Simulation summary

formula & symmetry & case & functional & calculated band-gap energy [eV] \\
\hline
tetragonal NbPdTi$_{2}$ & P4/mmm, #123 & - & optB86b-vdW & 0.00 \\
orthorhombic NNb$_{3}$ & Pnma, #62 & (001) surface, slab thickness = 8.1 Å & r2SCAN+SOC & 0.00 \\
tetragonal KLaNaNbO$_{5}$ & P4/nmm, #129 & (100) surface, slab thickness = 11.5 Å & HSE12s & 4.30 \\
Zr4Sn2CN & P-3m1 & (11-20) surface, 8.3 Å film & TASK & 0.00 \\
monoclinic Cs$_{2}$F$_{4}$H$_{2}$Si & C2/m, #12 & - & N12-SX & 7.34 \\
TiMo4 & R-3m & - & HSE06 hybrid DFT & 0.00 \\
Ba2SrS3 & P-3m1 & (10-10) surface, 7.6 Å film & HSE06 hybrid DFT & 3.11 \\
tetragonal CuGa$_{2}$Pd$_{3}$ & P4/mmm, #123 & - & r2SCAN meta-GGA & 0.00 \\
rhombohedral PdRh$_{2}$Ru & R$\bar{3}$m, #166 & (11$\bar{2}$0) surface, slab thickness = 5.4 Å & HSE06 hybrid DFT & 0.00 \\
Cu5CoPt2Ni6 & Cm & - & r2SCAN meta-GGA & 0.00 \\
tetragonal CaS$_{2}$Y & P4/mmm, #123 & (110) surface, slab thickness = 5.5 Å & HSE06 hybrid DFT & 0.00 \\
tetragonal Cd$_{2}$OS & I$\bar{4}$2d, #122 & - & HSE06 hybrid DFT & 1.34 \\
orthorhombic Al$_{2}$Co$_{3}$NiPt$_{4}$ & Amm2, #38 & - & r2SCAN meta-GGA & 0.00 \\
cubic Ga$_{2}$LaSc & Fm$\bar{3}$m, #225 & - & HSE06 hybrid DFT & 0.00 \\
orthorhombic ordered Cd$_{0.5}$Hg$_{0.5}$S & Pna2$_{1}$, #33 & (100) surface, slab thickness = 14.3 Å & TASK & 1.79 \\
Pd6Zn2B & Fm-3m & - & HSE06 hybrid DFT & 0.00 \\